DFT results

crystal; space group; functional; result
CaMg9O10; Pmmm; r²SCAN; volume per atom 9.8 Å^3/atom
Cr₂CCl₂; P3̄m1; r²SCAN+rVV10; theoretical lowest direct bandgap 1.41 eV
VMgLa₂O₆; P2₁/c; r²SCAN+U; net magnetic moment μ 0.00 μ_B/atom
CoMnO₅As; C2/c; r²SCAN; volume per atom 11.8 Å^3/atom